Computed values

Crystal  Case  Functional  Ionization energy [eV]
alpha-TeVO4(0 0 1) surface  18.1 Å thick layer  HSE06 hybrid DFT  6.54